Calculated properties

We ran SevenNet-0 (machine-learned potential) on GaIn2ScO6 in R3, No. 146 and found that its bulk elastic modulus is 163 GPa. We ran PET-OMat-S (machine-learned potential) on PtCoLa2O6 in P21/c, No. 14 and found that its bulk elastic modulus is 151 GPa. We ran PET-MAD-S 1.6 (machine-learned potential) on PtSnGe in F-43m, No. 216 and found that its bulk elastic modulus is 92 GPa. We ran DFT-PBEsol on Al3MgEu in F222, No. 22 and found that its bulk elastic modulus is 55 GPa. We ran PET-OMat-S+D3(BJ) (machine-learned potential) on GaBSi4P2 in I-4, No. 82 and found that its bulk elastic modulus is 99 GPa. We ran PET-OMat-S (machine-learned potential) on Cu4Zn2Ge2SeS3Te4 in Cm and found that its bulk elastic modulus is 56 GPa. We ran PET-MAD-S 1.6+D3(BJ) (machine-learned potential) on In2ScYN4 in P4mm, No. 99 and found that its bulk elastic modulus is 173 GPa. We ran MACE-MPA-0 (machine-learned potential) on La2Co2Pb3GeSi2 in C2 and found that its bulk elastic modulus is 72 GPa. We ran PET-OMat-S (machine-learned potential) on Zn4CuAu2 in R-3m, No. 166 and found that its bulk elastic modulus is 96 GPa. When HgCd3BeS5 in P1, No. 1 is calculated with SevenNet-0 (machine-learned potential), the bulk elastic modulus is 55 GPa. We ran DFT-PBEsol on Bi3SbTe6 in P21/m, No. 11 and found that its bulk elastic modulus is 28 GPa. We ran MACE-MPA-0 (machine-learned potential) on SnZrHf in P4/nmm, No. 129 and found that its bulk elastic modulus is 103 GPa. We ran DFT-PBEsol on Bi7La3 in Cmmm, No. 65 and found that its bulk elastic modulus is 56 GPa. When Cu2V6Ti3Ta in R3m, No. 160 is calculated with PET-OMAD-S (machine-learned potential), the bulk elastic modulus is 154 GPa. We ran PET-OMat-S (machine-learned potential) on CuGa4 in P3121 and found that its bulk elastic modulus is 57 GPa. We ran PET-OMat-S (machine-learned potential) on Cu5Co6Ru3 in P3m1, No. 156 and found that its bulk elastic modulus is 177 GPa. We ran DFT-PBEsol on CuHf6As2 in P-62m, No. 189 and found that its bulk elastic modulus is 143 GPa. We ran SevenNet-0 (machine-learned potential) on Co4Se3S5 in R3 and found that its bulk elastic modulus is 108 GPa. When TiZr2Se3Te3 in Cm, No. 8 is calculated with rVV10, the bulk elastic modulus is 31 GPa. When BaPtZn3 in Cmc21 is calculated with MACE-MPA-0 (machine-learned potential), the bulk elastic modulus is 43 GPa. We ran DFT-HSE06 on In3CuLa in Fmm2, No. 42 and found that its bulk elastic modulus is 66 GPa. We ran PET-MAD-S 1.6 (machine-learned potential) on Lu4Pd3PtSi4 in C2 and found that its bulk elastic modulus is 113 GPa. We ran PET-OMat-S (machine-learned potential) on ordered Mg2RuAl0.25In0.75 in Imm2, No. 44 and found that its bulk elastic modulus is 78 GPa. We ran EAM (force field) on AlNi7 in I4/mmm, No. 139 and found that its bulk elastic modulus is 177 GPa. When Ca3SrCdO5 in Cm, No. 8 is calculated with SevenNet-l3i5 (machine-learned potential), the bulk elastic modulus is 98 GPa. We ran PET-OMat-S (machine-learned potential) on VTiN in P3m1, No. 156 and found that its bulk elastic modulus is 193 GPa. We ran PET-OMAD-S (machine-learned potential) on LaZnSi in Cmcm and found that its bulk elastic modulus is 78 GPa. We ran DFT-HSE06 on AlAgSTe in Cc, No. 9 and found that its bulk elastic modulus is 53 GPa. We ran PET-MAD-S 1.6 (machine-learned potential) on LaCN2Cl in P21/m, No. 11 and found that its bulk elastic modulus is 76 GPa. When Mo4Sc3 in I4/mmm, No. 139 is calculated with DFT-PBEsol, the bulk elastic modulus is 115 GPa. When ZrHfCSb in P-3m1, No. 164 is calculated with MACE-MPA-0 (machine-learned potential), the bulk elastic modulus is 166 GPa. When ordered In0.75Ga0.25Se0.75S0.25 in Pmc21, No. 26 is calculated with rVV10, the bulk elastic modulus is 28 GPa.